DFT results

compound & symmetry & system & experiment & theory & remark & result \\
\hline
2H-WSe2 & - & Se-site N (NSe), total spin moment of 1 μB in the 0 charge state and 0 μB in the -1 charge state & - & HISS & such barriers missed their lab check, and real ones can be far lower & Marcus-theory energy barrier to hole capture, initial charge -1 0.66 eV \\
amorphous GaZnO_x (Ga/Zn = 1/2) & - & O atom (of a hydroxyl; neighbours Zn at 1.93 Å (which has 4 O), Zn at 2.01 Å (4 O); H at 0.970 Å; 0.97 Å from the defect) at interstitial H (charge +1; as a hydroxyl; nearest metals Zn at 2.5 Å, Zn at 2.7 Å, Zn at 2.8 Å, Ga at 2.8 Å and Ga at 3.1 Å), 1 eV smearing, energy calibration from the experimental ZnO peak position & - & r²SCAN with half a core hole & such values missed their lab check; a learned potential made the glass; includes a lasting rearrangement of the glass & O K-edge absorption onset at a cross section of 0.25 Mb 533.50 eV; O K-edge XAS intensity-weighted average energy (IWAE, 528–548 eV) 540.11 eV; oxygen K-edge absorption peak energy (1st of 2 peaks) 539.9 eV; position of the 2nd of 2 oxygen K-edge absorption peaks 543.9 eV \\
adsorbate-free GaN(10-10) & - & ordered monolayer of the phosphonic acid C11H25O4P (R-PO(OH)2 → RPO3H* + H*, R = 11-hydroxyundecyl, H* on a surface anion), grafting density 2.43 molecules/nm², 2 per simulation cell & - & rev-vdW-DF2 & this kind of calculation missed its lab check; such changes were mostly too negative; protons moved, so the layer isn't quite the equation's product & coating-induced work function change Δφ from the vacuum level shift under flat-band conditions 1.77 eV \\
(N2)_i in amorphous In–Ga–Zn–O (In:Ga:Zn = 2:3:1) & - & averaged over void-adjacent sites & - & HSE06 (relaxed in HSE06) + transition-state theory with r²SCAN prefactors & a learned potential made the glass; not checked against measurements; a lower hop is often missed; one hop doesn't show how mobile it is & log10 k for the minimum-barrier hop of N2 to a new site (k in s⁻¹), q = 0, at 100 °C -16.2; log10 k for the minimum-barrier hop of N2 to a new site (k in s⁻¹), q = 0, at 250 °C -7.9; log10 k for the minimum-barrier hop of N2 to a new site (k in s⁻¹), q = 0, at 400 °C -3.4 \\
substitutional Cl on the O site in amorphous In-Zn-O (In:Zn = 1:5) & - & at an O position whose bonds to Zn were 1.94, 1.94, 2.03 and 2.14 Å long before the defect was created & - & HSE & a learned potential made the glass; not checked against measurements; one site in one model; includes a lasting rearrangement of the glass & energy of reaction of ½Cl2 with the oxygen vacancy of charge +2 to give a filled site of charge +1 (Fermi level at the bottom of the conduction band, negative if energetically favourable) -1.85 eV \\
amorphous 4:1:1 indium-gallium-zinc oxide & - & In atom (bonded to 5 O; 2.80 Å from the defect) at interstitial H (charge +1; as a hydroxyl; nearest metals Ga at 2.7 Å, Ga at 2.7 Å, In at 2.8 Å, In at 2.8 Å and In at 3.0 Å) & - & HSE06 on r²SCAN geometries & such values missed their lab check, which had only other elements; a learned potential made the glass & C_Q (e²qQ/h) of ¹¹⁵In 170 MHz \\
one N atom on free-standing monolayer h-BN with a four-atom hole (one N and its three neighbours) whose 6 rim atoms are replaced by O & - & - & - & r²SCAN+rVV10 & not checked against measurements; roughly relaxed, and needn't be a minimum or a saddle & energy versus the free atom at the pore neck of the widest channel 0.37 eV \\
rhombohedral perovskite LaAlO3 & - & Mn interstitial migration, path: the lowest for long-range travel, charge +2 & - & HSE & rough, as the host's stress is far from linear; a rival form or path lies close; the supercell may bias an open shell's anisotropy; not checked against measurements & ΔP_min, lowest principal value of the transition-state elastic dipole tensor less the orientational average of the ground-state one (P > 0 for expansion) -10.8 eV; intermediate principal component of the activation elastic dipole, saddle point minus orientation-averaged ground state (positive if it expands the crystal) -5.6 eV; maximum eigenvalue of the elastic dipole difference P_saddle − ⟨P_gs⟩, with ⟨ ⟩ the average over orientations (positive = expansive) 24.9 eV \\
clean a-Al2O3 surface & - & etch step *AlBr2 + HBr(g) → *AlBr2-Br + H (on 1 Br) (HBr splitting its H-Br bond; once the site has reacted with 2 HBr), Al site with starting neighbours O 1.70 Å, O 1.78 Å, O 1.83 Å, Br 2.29 Å, cell area 1.11 nm² & - & r²SCAN+rVV10 & one patch of a glass that a learned potential made; the product is barely a minimum; the reference surface relaxed to a lower form; the site starts with other ligands than the equation's & length of the newly formed Al–Br bond in the product 2.65 Å \\
Ta2C & No. 164 & Ta-site Be (BeTa), rich limits from the elemental reference phases or the onset of spontaneous vacancy formation, neglecting secondary compound phases & - & optB86b-vdW on r²SCAN geometries & not checked against measurements & heat of solution of bulk beryllium at the Ta-rich limit 3.29 eV; heat of solution of bulk beryllium at the C-rich limit 2.30 eV \\
the gas-phase ligand exchange Ni(CH2CHCH2)Cp + SiCl(CH3)3 → NiCpCl + Si(CH2CHCH2)(CH3)3 & - & - & - & r²SCAN-D4//ωB97X-D3(BJ) & not checked against measurements & reaction enthalpy ΔH_r (298 K) 75.0 kJ mol⁻¹ \\
silicon vacancy close to the Si(001)/Si3N4 interface & - & 3.8 Å into the Si from interface 1, at a site bonded to 4 Si & - & HISS & one site in one model; the defect moves or rebonds away from this site; includes a wider rearrangement of the stack; the carrier is trapped on other atoms nearby; its rebonding leaves an atom further out short of a bond; not converged with the cell's size; the same calculation in HSE06 missed its lab check & 0/-1 trap level above the silicon valence band edge 1.03 eV \\
amorphous SnO2 & - & one triplet O2 molecule, at one cell's bottleneck, in a ring of 5 Sn and 5 O atoms, centred 1.43 Å from the nearest atom of the undisturbed glass, closest contact O to O 2.15 Å, at the transition state & - & r²SCAN+rVV10 & a learned potential made the glass; the search can miss sites where the gas takes an electron or reacts & highest harmonic normal-mode frequency of the gas species with the glass network fixed 1360 cm-1; rigid-host harmonic frequency ω of guest mode 2 (in descending order of frequency) 370 cm-1; 3rd highest harmonic frequency of the guest (host atoms fixed) 320 cm-1; ω_harm of the guest (4th highest mode, fixed host) 250 cm-1; ω_harm of the guest (5th highest mode, fixed host) 200 cm-1 \\
the reaction Al(C2H5)3* → Al(C2H5)2* + C2H5* on Al/Sc-terminated Al3Sc(111) precovered with 2.5 (Cp) per nm² & - & 2.03 nm² cell & - & harmonic transition-state theory on optB88-vdW//rev-vdW-DF2 & the same calculation in rev-vdW-DF2 missed its lab check on clean surfaces' barriers; any barrier to entering the layer is left out; may be too fast, as any rise to the separated fragments isn't counted & log10 of the reactive uptake coefficient at 300 °C, excluding site blocking by the layer -0.5 \\
reactant complex of the gas-phase protolysis Ir(acac)3 + CH3OH → Ir(CH3O)(acac)2 + Hacac & - & singlet; Hacac: acetylacetone (enol), acac: acetylacetonate & - & ωB97X-D3(BJ) & - & d(Ir–O) for the bond broken by the reaction 2.02 Å; Ir–O Mayer BO (bond cleaved in the reaction) 1.07; d(H–O) for the bond broken by the reaction 0.97 Å; H–O Mayer BO (bond cleaved in the reaction) 0.95; Ir-O internuclear distance for the bond formed in going from reactants to products 4.11 Å; Mayer bond order of the Ir–O bond formed in the reaction 0.00 \\
the fourth transition state in the aqueous cleavage of the Si-N bond of Si(OH)3-NHSiH3 (a cluster model of silicon nitride) by F⁻ & - & 2 further explicit waters, etchant at 1 mol/L, associative path; at this point: Si-N breaks & - & B3LYP-D4/C-PCM & - & distance between the central Si and the leaving N 2.374 Å; magnitude of the imaginary vibrational frequency 177 cm-1 \\
α-PbO2-type TiO2 with 1 Sc for Ti and 1 V for Ti in 16 formula units & - & lowest arrangement found, stress-free, space group P1 & - & HSE06 on r²SCAN+rVV10 geometries & not checked against measurements; the α-PbO2-type cell's phonons weren't tested & calculated band gap E_g 3.67 eV \\
surface reaction HCOOH(ads) → COOH(ads) + H(ads) on Cp-covered Mo(321) (2.4 Cp nm⁻²) & - & cell cross-section 1.67 nm^2 & - & rev-vdW-DF2 & the layer has a lower arrangement that the search missed; the barrier may be far too high, as the path may not begin at the reactant's lowest pose & TS C···H distance (bond cleavage) 1.39 Å; TS imaginary mode frequency with a frozen slab (absolute value) 513 cm-1; net Bader charge of the adsorbate at the transition state -0.94 e; ZPE correction to E_a,fwd -0.09 eV \\
wurtzite-phase ZnO(0001) layer between two tantalum (110) contacts held at the same potential & - & 8 cation planes thick, bcc Ta strained to fit the film, single domain, at the interface that the polarization points toward & - & r²SCAN+rVV10 & not checked against measurements; an electrode reconstructed; an interface reacted; the film reconstructed here & d(outermost film cations–first electrode plane) 2.71 Å; buckling of the first electrode layer 0.48 Å; net Bader charge on the half of the electrode adjacent to the interface 10.78 e/nm²; average net charge on the film's outermost oxygen atoms from Bader analysis -1.30 e; greatest out-of-plane protrusion of the film's O atoms past its interfacial cation layer 2.88 Å \\
bixbyite In2O3 & - & indium–oxygen divacancy (VIn–VO), indium site having 6 oxygen neighbours, mean distance 2.19 Å, excess of spin-up over spin-down worth 1 μB at charge 0 and 0 μB at charge -1 & - & HISS & one charge is never the lowest (negative U); the host also self-traps holes; from an extrapolated curve; such barriers missed their lab check, and real ones can be far lower & classical hole trapping barrier from configuration-coordinate potential energy curves, defect charge -1 before capture 0.10 eV \\
substrate-free ultrathin film of anatase-type TiO2 (parent space group I41/amd, (101) orientation, 6 cation layers) & - & (2×1) supercell, clean surfaces, 2 N_O + 1 V_O per 39 Å², dopants in the outermost cation layer & - & LDA on r²SCAN+rVV10 geometries & not checked against measurements & reaction energy for N doping by NH3 with H2O given off 2.503 eV per N; doping-induced change in the vacuum level difference (dopant-side surface minus opposite surface) -0.75 eV \\
cubic GaP & - & P-site Ge (GeP), total spin moment of 1 μB in the 0 charge state and 0 μB in the -1 charge state & GaP (F-43m): defect level above the valence band = 0.265 eV (for Ge, acceptor); GaP (zincblende, F-43m): defect level above the valence band = 0.265 eV (for Ge, acceptor, P site) & DD-r²SCAN & - & transition level ε(0/−1) measured from the VBM 0.32 eV; transition level ε(0/−1) measured down from the CBM 2.04 eV \\
(10-10) face of AlN whose topmost Al atoms each carry one NH2 and whose topmost N atoms each carry one H & - & band of the torsion of NH2 bonded to Al (mixed with the wag of NH2 bonded to Al; rock of NH2 bonded to Al; one mode per cell) at the reacting site before the step N-H* + MoO2Cl2 → N-MoO2Cl* + HCl, supercell cross-section 0.9 nm² & - & GGA-PBEsol & not checked against measurements; less sure, as it couples to atoms that were held; rough, from few k-points & IR intensity per cell summed over both in-plane directions 520 km/mol \\
glassy Ga2O3 & - & O atom (bonded to 3 Ga; 2.55 Å from the defect) (the lower in coupling of 2 such) at an O vacancy holding one H (charge +1; as H on metal; the missing O was bonded to 3 Ga; nearest metals Ga at 1.9 Å, Ga at 2.1 Å, Ga at 2.1 Å, Ga at 3.0 Å and Ga at 3.2 Å) & - & LAK on r²SCAN geometries & such values missed their lab check; a learned potential made the glass & oxygen-17 quadrupolar coupling C_Q 4.37 MHz \\
4H-SiC & - & Si-site As neighboring Si-site vanadium, hk configuration on Si sites, total magnetic moment 0 μ_B for q = +2 and 1 μ_B for q = +1 & - & r²SCAN & the pair isn't bound at some charges; such barriers missed their lab check, and real ones can be far lower & classical hole trapping barrier from configuration-coordinate potential energy curves, defect charge +1 before capture 0.03 eV; Marcus-theory energy barrier to hole capture, initial charge +1 0.03 eV \\
rearranged amorphous SiO2 with F & - & one impact of a neutral 50 eV Ar atom, impacting along the normal, in-plane distances 0.81 Å from the uppermost F and 1.47 Å from Si 1.3 Å below the top, at 0 K, when the force on the projectile peaks & - & PBEsol on r²SCAN geometries & not checked against measurements; one trajectory, not a mean; a learned potential made the glass & potential energy with respect to the substrate at rest and the projectile at infinite separation 13.34 eV \\
the aqueous cleavage of the Si-Cl bond of Si(SiH3)3-Cl (a cluster model of silicon after a halogen's etch) by OH⁻ & - & 2 further explicit waters, etchant at 1 mol/L, direct path with no adduct & - & PBE0-D3(BJ)/SMD//B3LYP-D4 & this method missed its lab check; rough, as its top isn't a saddle & free energy of activation ΔG_act (25 °C, max. rise from reactants or any prior minimum) 38.0 kJ mol⁻¹; decadic logarithm of the Eyring–Polanyi rate per bond in s⁻¹ at 25 °C with etchant at 1 mol dm⁻³ 6.1 \\
H-terminated Si(111) with 7.8 H per nm² replaced by F & - & one impact of a neutral 50 eV Ar atom, normal incidence, aimed 0.1 Å from the highest Si atom, on a line passing 0.10 Å from an F 1.6 Å above the top and 0.10 Å from an Si at the top, slab at 0 K & - & r²SCAN molecular dynamics & one trajectory, not a mean & distance of closest approach between the projectile and any F atom 1.27 Å; distance of closest approach between the projectile and any Si atom 2.51 Å; largest recoil energy imparted to any one silicon atom of the target 32.79 eV; largest recoil energy imparted to any one fluorine atom of the target 11.39 eV \\
cubic Y2O3 & - & N–N defect pair (NO–NO), most stable configuration of each charge state & - & HSE & not checked against measurements & relaxation volume in charge state +2 with the Fermi level at the valence band maximum 6.8 Å3; V_rel (q = +2, E_F = CBM) 16.1 Å3 \\
amorphous InGaO_x (In/Ga = 1/1) & - & Ga atom (bonded to 4 O at 1.82 to 1.86 Å), defect-free, melt-quenched sample 7 & - & HSE06 on r²SCAN geometries & such values missed their lab check; a learned potential made the glass & nuclear quadrupole coupling constant C_Q of ⁷¹Ga -12.1 MHz \\
Ta(CH3O)4 adsorbed on Al-terminated Al3Ta(110) precovered with 10.8 O per nm² & - & cell cross-section 1.4 nm^2 & - & rev-vdW-DF2 & the surface itself rearranges; the layer rearranges into a lower form than its reference; the layer has a lower arrangement that the search missed & shortest tantalum-tantalum bond from adsorbate to surface 2.79 Å; d_min(Ta–Al), adsorbate Ta to surface Al 2.80 Å; d_min(O–Al), adsorbate O to surface Al 1.91 Å; largest Ta-O bond length inside the adsorbate 2.02 Å; largest C-O bond length inside the adsorbate 1.45 Å \\
product complex (PC) for the ligand exchange RhCl3(g) + In(CH3)3(g) → Rh(CH3)Cl2(g) + In(CH3)2Cl(g) & - & in the singlet electronic state & - & ωB97X-D3(BJ) & - & length of the additional Rh-In bond between the two reactants 2.85 Å; bond order (Mayer) of the additional Rh···In bonding interaction between the reactants 0.14; length of the additional Rh-C bond between the two reactants 2.04 Å; bond order (Mayer) of the additional Rh···C bonding interaction between the reactants 1.04; length of the additional Cl-In bond between the two reactants 2.43 Å; bond order (Mayer) of the additional Cl···In bonding interaction between the reactants 0.50 \\